Computed values

formula & functional & theoretical smallest valence-to-conduction band separation at the same k-point [eV] & experimental value \\
\hline
tetragonal AgInS$_2$ & DFT (r2SCAN) & 0.82 & band gap 1.87 eV (chalcopyrite, 300 K) \\